Calculated properties

crystal & theory & remark & result \\
\hline
amorphous Al75Si16Y9 oxynitride with 39% N & r2SCAN+rVV10 & a learned potential made the glass; this method failed its lab check; its conductivities tend to be low & Allen-Feldman thermal conductivity (600 K) 1.57 W/(m K) \\
amorphous Hf–La–Zr–O–N (18.6 at.% Hf, 14.5 at.% La, 4.1 at.% Zr, 54.7 at.% O and 8.2 at.% N) & r2SCAN+rVV10 & a learned potential made the glass; this method failed its lab check; its conductivities tend to be low & Allen-Feldman thermal conductivity (100 K) 0.410 W/(m K); Allen-Feldman thermal conductivity (150 K) 0.548 W/(m K); Allen-Feldman thermal conductivity (200 K) 0.646 W/(m K); Allen-Feldman thermal conductivity (250 K) 0.715 W/(m K); Allen-Feldman thermal conductivity (400 K) 0.819 W/(m K); Allen-Feldman thermal conductivity (500 K) 0.849 W/(m K) \\